{"compound": "Mn2VTe4", "space_group": "C2/m, #12", "method": "r²SCAN", "log-log slope of magnetic moment versus volume": 0.34, "bulk modulus [GPa]": 53.2}
{"compound": "Nb5MnRu6", "space_group": "Immm, #71", "method": "r²SCAN", "log-log slope of magnetic moment versus volume": 1.11, "bulk modulus [GPa]": 238}